Computed values

(0001)-oriented wurtzite Al0.67Sc0.33N between shorted (110)-oriented molybdenum electrodes, 8 cation planes thick, ordered alloy with zigzag chains of the rarer cation, bcc Mo strained to fit the film, abrupt single-domain model, polarized from bottom to top, with one N vacancy in the outermost layer at the bottom interface, one per 83 Å², neutral cell, planes counted from the interface that the polarization points away from by r2SCAN+rVV10 (remark: not checked against measurements) => layer-resolved defect-induced band shift vs. EF (cation layer 7) 0.00 eV, layer-resolved defect-induced band shift vs. EF (cation layer 8) 0.00 eV
amorphous InGaO_x (In/Ga = 1/1), O atom (bonded to 3 Ga at 1.83 to 2.00 Å), defect-free quenched configuration #5 by HSE06 on r2SCAN geometries (remark: such values missed their lab check; a learned potential made the glass) => oxygen-17 quadrupolar coupling C_Q 5.45 MHz